PbSnO2 [No. 129], freestanding sheet, 4 layers thick; PBE0@PBE; computed smallest direct gap: 3.071 eV
2H-SiC [No. 186], (10-10) facet, hydrogen-terminated film, 8.0 Å thick; HSE06; computed smallest direct gap: 4.256 eV [measured: bulk SiC (3C, F-43m): smallest direct gap = 6.0 eV (298 K)]